At the HSE level, a substitutional Sn impurity at the Al site in wurtzite AlN [P63mc, No. 186] (charge 0, spin 1/2, about Cs symmetry, nucleus: Al with 4 N at 1.88 to 1.91 Å, 3.0 Å from the atom with the most spin, mean of 2 alike) (remark: this charge is never the stable one; the isotropic part lacks core polarization) shows a principal ²⁷Al hyperfine coupling of smallest magnitude of -7.79 MHz, a principal ²⁷Al hyperfine coupling of second-largest magnitude of -11.4 MHz and a largest-magnitude principal value of the ²⁷Al hyperfine tensor of -11.6 MHz.
According to HSE, a substitutional Y impurity at the Al site next to a substitutional Y impurity at the Al site in sapphire (Al2O3) (charge +2, spin 1, about C1 symmetry, nucleus: Al with 6 O at 1.83 to 1.98 Å, 1.87 Å from the atom with the most spin) (remark: the isotropic part lacks core polarization) has a principal ²⁷Al hyperfine coupling of smallest magnitude of -8.70 MHz, a principal ²⁷Al hyperfine coupling of second-largest magnitude of -9.88 MHz and a largest-magnitude principal value of the ²⁷Al hyperfine tensor of -10.1 MHz.